Calculated properties

At the DD-PBE0 + transition-state theory with r²SCAN prefactors level, V_O defect in amorphous InGaZnO4 with a low density of 5.24 g/cm³ (number of atoms: 168, sample index: 1) (remark: a learned potential made the glass; not checked against measurements; corrected for the glass's own relaxation) shows a log10 of the defect diffusion coefficient in cm²/s for charge state +2 at 100 °C of -20.7, a log10 of the defect diffusion coefficient in cm²/s for charge state +2 at 200 °C of -16.7, a log10 of the defect diffusion coefficient in cm²/s for charge state +2 at 300 °C of -14.2 and a log10 of the defect diffusion coefficient in cm²/s for charge state +2 at 400 °C of -12.4.